Calculated properties

Calculations on the reaction Hf* + F* + C2H6(g) → Hf(C2H5)* + HF(g) at a top Hf atom (originally bonded to 6 F; already out on the surface, 6.3 Å from its lattice site) on m-HfO<sub>2</sub>(-111) fluorinated to 18.3 F per nm² (with surface reconstruction, 1.31 nm² surface cell) with RPBE//r2SCAN+rVV10 (remark: not checked against measurements; the surface has many rebuilt forms, and lower ones may exist; the surface is metastable, as it has a lower form) yield a reaction energy of the ligand's uptake of 2.50 eV.
Calculations on the GaN(0001) surface with 3/4 ML NH<sub>2</sub> and 1/4 ML NH<sub>3</sub> atop Ga, after substitution of Br for 1.0 NH<sub>2</sub> per nm² (surface area of 1.05 nm² per cell) with r2SCAN+rVV10 (remark: the polar slab has an unscreened field) yield a Q<sub>Bader</sub> (mean, before modification) of surface Ga that ends up bonded to 1 added Br of 1.69 e, a mean net atomic charge (Bader) after modification, surface Ga with 1 added Br neighbors of 1.61 e, a mean d(Ga–N) of intact back bonds, pre-modification, surface Ga receiving 1 added Br of 1.948 Å and a mean Ga–N back-bond length after modification, intact back bonds of surface Ga bonded to 1 added Br of 1.920 Å.
Calculations on an N atom (in C8H24N4Ta; bonded to 2 C and Ta, and to W of the surface; one of 3 alike) of the adsorbed product of the step Ta(NMe2)5 → Ta(NMe2)4* + NMe2* on clean W(110) surface (adsorbate coverage of 0.88 per nm²) with r2SCAN+rVV10 (remark: the product may have lower forms) yield a bond length d(N-C) of 1.47 Å, a bond length d(N-Ta) of 2.08 Å, a nitrogen–tungsten bond distance to the surface of 2.31 Å and a z coordinate relative to the highest non-hydrogen atom of the slab without adsorbate of 2.4 Å.
With PBE0-D3(BJ)//ωB97X-D3(BJ), we obtain for the gas-phase ligand exchange Ni(CH2CHCH2)Cp + Al(C2H5)3 → Ni(C2H5)Cp + Al(CH2CHCH2)(C2H5)2 (remark: not checked against measurements) an enthalpy change from reactants to products at 298 K of 81.9 kJ/mol.
Calculations on a C atom (bonded to H, 2 C and O) of intact adsorbed iPrOH on bare Ta(110) (coverage 0.81 per nm²) with r2SCAN on r2SCAN+rVV10 geometries (remark: at best metastable, as a reacted form is lower) yield a C Bader charge (ground state) of 0.31 e, a Bader atomic charge q(C) in the core-hole final state, hole charge counted of -0.71 e and an adsorbate's uptake of Bader electrons in response to core ionisation (overstates the charge transfer) of 0.58.
With PBEsol on HSE06 geometries, we obtain for P on Si's site next to Si on Hf's site in HfSiO4 (I41/amd) (charge 0, spin 1/2, about C1 symmetry, nucleus: Si with 3 O at 1.75 to 1.78 Å, part of the defect and with the most spin) (remark: the isotropic part lacks core polarization) an A<sub>iso</sub>(²⁹Si) of -2506 MHz and a ²⁹Si anisotropic hyperfine parameter b (with A∥ = a + 2b) of -41.0 MHz.
Calculations on a pair made of a missing O atom and Zr at the Sc position in cubic Sc<sub>2</sub>O<sub>3</sub> (charge +1, on the Sc site with 6 O at 2.08 to 2.16 Å, atom: Sc with 5 O at 2.06 to 2.14 Å, 2.1 Å from the defect) with PBEsol ΔSCF on r2SCAN geometries (remark: such values missed their lab check, which had only other elements) yield a Sc 2p core-level shift relative to the same site in the perfect crystal of -0.40 eV and a ΔE<sub>B</sub>(Sc 2p) relative to the perfect-crystal Sc site average of -0.42 eV.
Calculations on Ar at an interstitial site in Pd (Fm-3m) (lowest-energy site, kick-out configuration with Ar on the Pd site, Ar coordinated by 13 Pd, host Pd displaced from lattice sites) with r2SCAN (remark: run without spin, though r2SCAN would give the crystal moments) yield a q<sub>Bader</sub>(Ar) of -0.06 e and a Bader atomic volume of argon of 15.3 Å³.
With HSE06//r2SCAN+rVV10, we obtain for the reaction HCl(g) → HCl(surface, split or whole) on amorphous HfO2 with 6.7 OH per nm², after adsorbing 1.7 HCl per nm² (1.20 nm² cell) (remark: not checked against measurements; a rebuilt layer, which a real surface needn't reach; one patch of a glass that a learned potential made) an average reaction energy from zero to this coverage of -1.42 eV and a mean energy of reaction for raising the coverage from 0.8 per nm² to this value of -1.61 eV.
With PBEsol, we obtain for the band of the N-C stretch of CH2 bonded to C and N (mixed with the N-C stretch of CH3 bonded to N; the highest in wavenumber of 4 such; one mode per cell) at the reacting site after the step Hf(NEtMe)4 → Hf(NEtMe)3* + NEtMe* on clean β-Si<sub>3</sub>N<sub>4</sub>(0001) surface (in-plane cell area of 1.5 nm²) (remark: not checked against measurements; the product may have lower forms) an infrared intensity I<sub>⊥</sub> (per cell, field perpendicular to the surface plane) of 0.8 km/mol.
Calculations on a surface O atom (bonded to H and Si, and to Hf of the adsorbate; donating an H bond to O; 0.4 Å below the adsorbate-free surface's top heavy atom) beside intact adsorbed Hf(OiPr)4 on a-SiO<sub>2</sub> with OH coverage of 4.1 nm⁻² (adsorbate coverage of 0.34 per nm²) with HSE06 ΔSCF on r2SCAN+rVV10 geometries (remark: its lab check passed, but had no case like this; one small patch, and a learned potential made the glass; the surface is metastable, as it has a lower form; at best metastable, as a reacted form is lower) yield an E<sub>B</sub>(O 1s) (adsorbate-free surface E<sub>vac</sub> = 0, calibrated to one experimental line) of 538.40 eV and an O 1s binding energy shift relative to the substrate peak of 0.23 eV.
With HSE06-D3(BJ)//r2SCAN+rVV10, we obtain for the reaction SiH4(g) → SiH3* + H* (dissociative adsorption; SiH3 goes to the Ge atom and H to the B atom) at the two atoms of one dimer (bare Ge and bare B) on clean Ge(001)-(2×1) (A = 2.56 nm² per surface cell) (remark: not checked against measurements) an energy of reaction, from isolated reactants to product of -1.89 eV.